First-principles data

At the r2SCAN level, BaY2ZnO5 (I4/mcm, #140) shows a calculated density of 6.26 g/cm3, an E_compound − E_competing phases of 31 meV/atom and an E_coh of 6.02 eV/atom.

At the r2SCAN level, the Nb2Ni3Ga (11-22) surface (P63/mmc, #194) shows an E_surf of 2.36 J/m2.

According to r2SCAN, Si2Se (Cmcm, #63) has a formation energy from the elements of -0.20 eV/atom.

In experiments on BaAl4 (I4/mmm), the formation enthalpy is -28 kcal/mol (298 K). At the r2SCAN level, BaAl4 (I4/mmm, #139) shows a formation energy from the elements of -0.28 eV/atom.

As measured, Ag2F (P-3m1) has a density of 8.57 g/cm³. According to r2SCAN, silver subfluoride (Ag2F) (P-3m1) has a calculated density of 8.76 g/cm3, an E_compound − E_competing phases of -35 meV/atom, an E_coh of 3.04 eV/atom and a DOS(E_F) of 0.11 per eV per atom.

According to HSE06, Li4V2F9 (P-3c1, #165) has a calculated bandgap of 1.97 eV.

At the r2SCAN level, BiInSe (Pnma, #62) shows an ε_elec from r2SCAN of 12.61.

According to r2SCAN, KAg2As2 (I4/mmm, #139) has a formation energy from the elements of -0.25 eV/atom.

At the r2SCAN+rVV10 level, TaW3 (Immm) shows a calculated density of 18.77 g/cm3, an E_compound − E_competing phases of 5 meV/atom, an E_coh of 8.48 eV/atom and a DOS(E_F) of 0.34 per eV per atom.

At the r2SCAN+U level, Cu11Mn13O32 (R32) shows a V/N of 10.3 A^3/atom.

At the Boltzmann equation in r2SCAN, with Ca's mass set to 87.6 level, CaGa4O7 (C2/c, #15) (temperature: 300, mass of: Ca, mass: 87.6) shows an off-diagonal share of the phonon thermal conductivity at room temperature from r2SCAN Boltzmann transport with one atomic species assigned a different mass of 6.61 %, a four-phonon scattering fraction for heat-carrying modes at room temperature from the Boltzmann transport equation with r2SCAN and an altered atomic mass for one element of 7.9 %, a mean free path above which phonons carry half of the heat at room temperature (Boltzmann transport equation, r²SCAN, altered mass for one element) of 42.0 nm, a lattice thermal conductivity along the a axis at room temperature from the Boltzmann transport equation in r2SCAN with the atomic mass of one element changed of 5.53 W m⁻¹ K⁻¹, a κ_l,b (300 K, BTE, r2SCAN, mass substitution on one element) of 5.35 W m⁻¹ K⁻¹ and a κ_ph ∥ c (300 K, phonon BTE, DFT-r2SCAN, modified mass for one element) of 8.09 W m⁻¹ K⁻¹.

According to AMSET without the carriers' screening of phonons (r2SCAN's bands fitted to HSE06's, with spin-orbit coupling), Cd5SeS4 (R3m, #160) has a fraction of electron scattering due to polar phonons in the pure crystal at 600 K of 95 %, an AMSET peak σS² along the most favourable axis divided by σS² along the least favourable axis at equal n-type doping and 600 K of 1.0, an AMSET-calculated best-axis power factor (PF) at 600 K, maximized over electron concentration of 3.6 μW/(cm K²), an n-type electrical conductivity from AMSET at a carrier density of 10¹⁹ cm⁻³ and T = 600 K of 117 S/cm and an electron mobility at n = 10¹⁹ cm⁻³ and 600 K (AMSET) of 73 cm² V⁻¹ s⁻¹.